First-principles data

unsupported (100) nanosheet comprising 6 cationic layers of orthorhombic Pca21-HfO2, c-axis polarization, substitution of 2 F for one O on both sides of the slab (2 per side, cell area 25 Å²) by one-shot HSE06 on r2SCAN+rVV10 orbitals and geometries (remark: this method missed its lab check; the k-mesh can miss a band edge) => ionization energy from the bulk VBM averaged over both surfaces 10.21 eV
isolated slab with 8 metal-atom layers built from bulk P42/nmc ZrO2 in the (100) orientation, Miller indices based on a 3.6 × 3.6 × 5.2 Å unit cell, relaxed in-plane lattice constants, areas taken before relaxation, unpassivated by HSE06 on r2SCAN+rVV10 geometries (remark: not checked against measurements; the film left that phase as it relaxed, and what it became depends on the search; the k-mesh can miss a band edge) => VBM depth below the mean vacuum level of the two faces 7.56 eV, electron affinity averaged over both surfaces 2.06 eV, calculated electronic band gap (counting any surface states) 5.50 eV
slab model of the monoclinic Hf0.5Zr0.5O2 (100) surface (P21/c, free-standing, 6 cation layers), alternating planes of hafnium and zirconium, 2 by 1 cell, pristine surfaces by one-shot HSE06 on r2SCAN+rVV10 orbitals and geometries (remark: this method missed its lab check; the k-mesh can miss a band edge) => ionization energy from the bulk VBM averaged over both surfaces 8.57 eV